Calculated properties

initially bare Si(111), with adatoms and rest atoms (2×2), after adsorbing 1.3 F per nm², removal of one surface atom as SiF2(g), 1.53 nm² cell | rev-vdW-DF2//r2SCAN+rVV10 (remark: not checked against measurements; an upper bound) | E_removal (easiest site found, any ligands from the surface): 3.36 eV